r2SCAN predicts that SrSnS2 (space group P21/m) has a minimum optical phonon frequency ω_min at the Γ point (imaginary modes negative) of 46.99 cm-1.